{"formula": "orthorhombic NbTa₂N₃", "sg": "Amm2", "case": "N-site C (CN) (next to 4 Nb and 2 Ta), 1 out of 15", "xc": "GGA-PBE", "remark": "doubtful: it includes the strain energy of another functional's geometry", "substitution energy [eV]": 1.62}
{"formula": "cubic strontium titanium oxide", "sg": "Pm-3m", "case": "Sr-site Bi (BiSr), 1 out of 8", "xc": "GGA-PBEsol", "substitution energy [eV]": 5.66}
{"formula": "rhombohedral CdPbTe₂", "sg": "R-3m", "case": "Te-site Cl (ClTe), 1 out of 14", "xc": "GGA-PBEsol", "substitution energy [eV]": -0.95}
{"formula": "Cd2Cl3Br", "sg": "P3m1", "case": "O substituting for Br, 1 in 4", "xc": "PBE+D3(BJ)", "substitution energy [eV]": 1.94}
{"formula": "monoclinic Mg₂GeSiN₄", "sg": "Pc", "case": "N-site S (SN) (site 3 of 4), 1 out of 16", "xc": "GGA-PBE", "remark": "doubtful", "substitution energy [eV]": 3.20}
{"formula": "SiGe", "sg": "Cm", "case": "B substituting for Si (site 2 of 6), 1 in 18", "xc": "PET-OMat-S (machine-learned potential)", "substitution energy [eV]": 0.59}
{"formula": "orthorhombic copper iron tin sulfide", "sg": "Fmm2", "case": "Sn-site Bi (BiSn), 1 out of 4", "xc": "GGA-PBEsol", "substitution energy [eV]": 0.75}
{"formula": "LiRhF6", "sg": "R-3", "case": "Ir substituting for Rh, 1 in 4", "xc": "GGA-PBEsol", "remark": "doubtful: it includes the strain energy of another functional's geometry", "substitution energy [eV]": -0.73}
{"formula": "2H-molybdenum(IV) telluride", "case": "Te-site Br (BrTe), 1 out of 16", "xc": "LDA", "remark": "doubtful: it includes the strain energy of another functional's geometry", "substitution energy [eV]": -0.01}
{"formula": "monoclinic Sc₂YN₃", "sg": "C2/m", "case": "Sc-site Cd (CdSc) (site 1 of 3), 1 out of 8", "xc": "revPBE", "remark": "doubtful: it includes the strain energy of another functional's geometry", "substitution energy [eV]": 5.78}
{"formula": "wurtzite aluminium arsenide", "case": "As-site Te (TeAs), 1 out of 24", "xc": "r²SCAN", "remark": "doubtful", "substitution energy [eV]": 1.64}
{"formula": "trigonal SnGe₂SeTe₂", "sg": "P3m1", "case": "Se-site S (SSe), 1 out of 4", "xc": "LDA", "remark": "doubtful: it includes the strain energy of another functional's geometry", "substitution energy [eV]": -0.10}
{"formula": "tetragonal lead(II) tungstate", "case": "O-site Cl (ClO), 1 out of 16", "xc": "revPBE", "remark": "doubtful: it includes the strain energy of another functional's geometry", "substitution energy [eV]": 2.94}
{"formula": "monoclinic SnGeSi₂O₈", "sg": "Pm", "case": "Sn-site Bi (BiSn), 1 out of 4", "xc": "SevenNet-0 (machine-learned potential)", "substitution energy [eV]": 3.40}
{"formula": "trigonal WNbSe₄", "sg": "P-3m1", "case": "Se-site Cl (ClSe) (site 4 of 4), 1 out of 24", "xc": "PET-MAD-S 1.6 (machine-learned potential)", "remark": "doubtful: it includes the strain energy of another functional's geometry", "substitution energy [eV]": -1.04}
{"formula": "tetragonal CaLiSb", "sg": "P4/nmm", "case": "Sb-site Sn (SnSb), biaxially strained by +1% in the ordered crystal's own (001) plane, 1 out of 8", "xc": "LDA", "remark": "doubtful: it includes the strain energy of another functional's geometry", "substitution energy [eV]": 1.42}
{"formula": "ScGa2AlN4", "sg": "P-42m", "case": "Y substituting for Sc, 1 in 4", "xc": "LDA", "substitution energy [eV]": 1.05}
{"formula": "rhombohedral LaRbS₂", "sg": "R-3m", "case": "La-site Y (YLa), 1 out of 7", "xc": "GGA-PBEsol", "substitution energy [eV]": 0.07}
{"formula": "1T-platinum(IV) selenide", "case": "Se-site S (SSe), 1 out of 18", "xc": "rev-vdW-DF2", "remark": "doubtful: it includes the strain energy of another functional's geometry", "substitution energy [eV]": -0.19}
{"formula": "TiNbRu4Al2", "sg": "R-3m", "case": "Hf substituting for Nb, 1 in 4", "xc": "r²SCAN", "substitution energy [eV]": -0.03}
{"formula": "LaCrO3", "sg": "R-3c", "case": "Ti substituting for Cr, 1 in 8", "xc": "LDA", "remark": "doubtful: it includes the strain energy of another functional's geometry", "substitution energy [eV]": -2.18}
{"formula": "orthorhombic PtHfS₂Se₂", "sg": "Imm2", "case": "Hf-site Bi (BiHf), 1 out of 4", "xc": "GGA-PBE", "substitution energy [eV]": 3.77}
{"formula": "orthorhombic Mo₃NbSe₈", "sg": "Imm2", "case": "Mo-site W (WMo) (site 2 of 2), 1 out of 6", "xc": "optB88-vdW", "remark": "doubtful: it includes the strain energy of another functional's geometry", "substitution energy [eV]": 0.26}
{"formula": "orthorhombic elemental phosphorus", "sg": "Cmce", "case": "substitutional Se dopant (SeP), 1 out of 24", "xc": "SevenNet-0 (machine-learned potential)", "remark": "doubtful: it includes the strain energy of another functional's geometry", "substitution energy [eV]": 0.54}